Computed values

At the transition-state theory on rev-vdW-DF2//r²SCAN+rVV10 level, the reaction N-H* + ZrCl4 → N-ZrCl3* + HCl on a-Si₃N₄ with 4.3 NH₂/nm² and 4.3 NH/nm² (1.16 nm² cell, gas at 10 Pa) (remark: this method missed its lab check on sticking probabilities; an unconfirmed saddle; its edge-sharing tetrahedra may be unusually reactive; one patch of a glass that a learned potential made; the slab has a lower form; with estimated vibrations) shows an activation energy of the reaction from the adsorbed state, from the local Arrhenius slope at 250 °C of 1.02 eV, a log10 of the first-order rate constant for reaction of the adsorbed species, in s⁻¹, at 250 °C of 2.8, a decadic logarithm of the reverse reaction rate constant, k in s⁻¹, at 250 °C of 10.7 and a log10 of the fraction of impinging molecules that react at 250 °C of 0.0.